PBE+U run on Mn3NiSi2O8 in Imma finished: calculated k-mesh bandgap (can be wider than the actual bandgap, values under 0.1 eV given as 0) = 1.83 eV